formula	method	remark	result
amorphous Ge0.47Se0.53	r²SCAN+rVV10	a learned potential made the glass	density 4.691 g/cm³; Young's modulus 27.5 GPa; mean coordination 2.93; mean bond length 2.475 Å; formation energy -0.138 eV/atom
amorphous Ge0.18Sb0.08Se0.74	r²SCAN with HSE06's shift	a learned potential made the glass	refractive index at 1550 nm 2.600
amorphous silicon yttrium titanium oxynitride (Y/(Si+Y+Ti) = 0.34, Ti/(Si+Y+Ti) = 0.06, N/(N+O) = 0.28)	r²SCAN	a learned potential made the glass	formation energy -2.667 eV/atom
amorphous hafnium lutetium oxynitride (Lu/(Hf+Lu) = 0.29, N/(N+O) = 0.13)	r²SCAN	a learned potential made the glass	static dielectric constant 19.7
amorphous silicon calcium magnesium oxynitride (Ca/(Si+Ca+Mg) = 0.28, Mg/(Si+Ca+Mg) = 0.08, N/(N+O) = 0.26)	r²SCAN with HSE06's shift	a learned potential made the glass	calculated Tauc gap 5.36 eV; refractive index at 633 nm 1.711
amorphous Hf43Si39Al18 oxide	r²SCAN	a learned potential made the glass	static dielectric constant 9.29
amorphous Ti90Al10 oxide	r²SCAN	a learned potential made the glass	static dielectric constant 27.0
amorphous Sb35Ag7Se58	r²SCAN+rVV10	a learned potential made the glass	density 5.465 g/cm³; Young's modulus 22.7 GPa; mean bond length 2.664 Å; formation energy -0.172 eV/atom